Simulation summary

* glassy InGaZnO4, O atom (neighbours Ga at 1.85 Å (which has 4 O), Zn at 2.05 Å (4 O), Zn at 2.13 Å (5 O), In at 2.15 Å (5 O); 3.01 Å from the defect) at an O vacancy (charge 0; the missing O was bonded to 1 In, 1 Ga and 1 Zn; nearest metals Ga at 1.8 Å, In at 2.1 Å, Zn at 2.4 Å, Ga at 2.8 Å and Ga at 3.2 Å), 1 eV line broadening, absolute energy scale set by the measured peak of ZnO: LAK with a full core hole on r2SCAN geometries (remark: such values missed their lab check; a learned potential made the glass; it may ionize in a larger cell) O K-edge XANES onset energy at σ = 0.25 Mb 532.45 eV, center of gravity of the O K-edge absorption from 528 to 548 eV 538.59 eV, position of the 1st of 5 absorption peaks at the O K edge 534.0 eV, energy of the 2nd of 5 peaks in the O K-edge XANES 535.4 eV, photon energy at the 3rd of 5 O K-edge absorption maxima 538.1 eV, 4th peak energy in O K-XANES (of 5 peaks) 541.3 eV